Calculated properties

According to DFT (LDA), a freestanding sheet of 1T-SnSe2 (number of layers: 1) has an orientationally averaged effective hole mass (harmonic average) of 0.331 mₑ.
At the r²SCAN+D3(BJ) level, As2Te3 (space group C2/m) (remark: doubtful: the gap is so narrow that the bands may be inverted) shows an orientationally averaged effective hole mass (harmonic average) of 0.111 mₑ. Experiment gives As2Te3 (C2/m) a hole mass of 0.5 m_e.
According to r²SCAN+D3(BJ)-ATM, Cs6InAs3 (space group No. 11) (remark: doubtful) has an orientationally averaged effective hole mass (harmonic average) of 1.795 mₑ.
At the DFT (LDA) level, AlGa3Te2SeS (space group No. 156) shows an orientationally averaged effective hole mass (harmonic average) of 0.309 mₑ.
At the DFT (LDA) level, Na3LiO2 (space group No. 224) (remark: doubtful) shows an orientationally averaged effective hole mass (harmonic average) of 3.954 mₑ.
At the DFT (PBEsol) level, Ge2NPO (space group No. 9) (remark: doubtful) shows an orientationally averaged effective hole mass (harmonic average) of 1.415 mₑ.
At the r²SCAN+rVV10 level, a sheet of MgZnI4 (space group P2/m) (2 layers) shows an orientationally averaged effective hole mass (harmonic average) of 0.520 mₑ.
According to PBE+D3(BJ), Al5P3As2 (space group No. 44) has an orientationally averaged effective hole mass (harmonic average) of 0.301 mₑ.
At the DFT (PBE) level, Tl3NSe2S (space group No. 8) (remark: doubtful: the gap is so narrow that the bands may be inverted) shows an orientationally averaged effective hole mass (harmonic average) of 1.202 mₑ.
At the DFT (PBE) level, NaLiSi4N6 (space group No. 8) shows an orientationally averaged effective hole mass (harmonic average) of 2.271 mₑ.
According to DFT (r2SCAN), Al3InP2As2 (space group No. 1) has an orientationally averaged effective hole mass (harmonic average) of 0.307 mₑ and an energy relative to the composition-weighted average of In2PAs and Al2PAs in their Cm forms of 10.43 meV per atom.
According to DFT (PBEsol), In2Ga3AlAs5P (space group No. 8) has an orientationally averaged effective hole mass (harmonic average) of 0.093 mₑ and an energy relative to the composition-weighted average of In2Ga3AlP6 and In2Ga3AlAs6 in their Cm forms of 7.199 meV per atom.